Computed values

HSE06 run on monoclinic HfO2 (P21/c), W on Hf's site next to a vacancy of O, charge -2, spin 1, on the O site with 3 Hf at a mean 2.08 Å, about C1 symmetry (remark: the ground state is unsure) finished: combined contribution of all hafnium atoms to the net spin magnetisation = 0.23 electrons, combined contribution of all oxygen atoms to the net spin magnetisation = 0.46 electrons, combined contribution of all tungsten atoms to the net spin magnetisation = 1.30 electrons